LaZrCu2Ga2 in P-6m2 | DFT (PBEsol) | lowest Γ-point phonon frequency excluding acoustic modes (imaginary reported as negative): 72.76 cm-1 | phonon-limited basal-plane resistivity at 300 K: 91.66 micro-ohm cm | phonon-limited resistivity along the c axis at 300 K: 209.5 micro-ohm cm | e-ph coupling constant: 0.865 | electron MFP at 300 K: 2.608 nm
SrRhGa in P4/nmm, +1.5% biaxial strain in the (001) plane | r2SCAN meta-GGA | lowest Γ-point phonon frequency excluding acoustic modes (imaginary reported as negative): 92.70 cm-1
ordered W0.75Mo0.25Ta2 in Immm, at p = 16 GPa | PET-OMAD-S (machine-learned potential) | lowest Γ-point phonon frequency excluding acoustic modes (imaginary reported as negative): 93.42 cm-1
SrMgZnGa2 in I-4m2, (110)-plane biaxial strain: -0.75% | DFT (PBEsol) | lowest Γ-point phonon frequency excluding acoustic modes (imaginary reported as negative): 90.45 cm-1